We ran r²SCAN on monoclinic magnesium cadmium oxide (Mg<sub>2</sub>CdO<sub>3</sub>) in No. 12 and found that its computed band gap is 2.62 eV.
Measurements on Mg0.5Zn0.5O (alloy) find a band gap of 4.5 eV (film, metastable solid solution). We ran GGA-PBEsol on silver substituting for magnesium (AgMg) in rhombohedral magnesium zinc oxide (MgZnO<sub>2</sub>) in No. 166 (1/7 substitution) and found that its computed largest gap near E<sub>F</sub> is 1.300 eV and its computed energy gap between occupied and unoccupied states is 0.000 eV.